Within r²SCAN, hexagonal Ni3TlS3 (space group No. 176) is found to have a crystal density of 6.09 g/cm^3, a decomposition energy (negative if stable) of 26 meV atom⁻¹, a cohesion energy of 3.98 eV atom⁻¹ and a total DOS at the Fermi energy of 0.11 per eV per atom.